Simulation summary

ZrPd4Au4 in I4/mmm, (301) surface / r2SCAN / r2SCAN molecular adsorption energy of H2S -0.82 eV
Pd8Pb in I4/mmm, (301) surface / r2SCAN / r2SCAN molecular adsorption energy of H2S -0.78 eV
In4Pd4Sr3(1 1 0) surface in I-43m / r2SCAN / r2SCAN molecular adsorption energy of H2S -0.55 eV
In4NiTm(1 1 2) surface in Cmcm / r2SCAN / r2SCAN molecular adsorption energy of H2S -0.97 eV
AuPd6Fe(1 1 2) surface in P4/mmm / r2SCAN / r2SCAN molecular adsorption energy of H2S -0.76 eV
In2Pt3(0001) surface in P63/mmc / r2SCAN / r2SCAN molecular adsorption energy of H2S -0.30 eV
SnNiY(1 0 1) surface in Pnma / r2SCAN / r2SCAN molecular adsorption energy of H2S -0.91 eV
PtCaSi3(1 0 0) surface in I4mm / r2SCAN / r2SCAN molecular adsorption energy of H2S -0.56 eV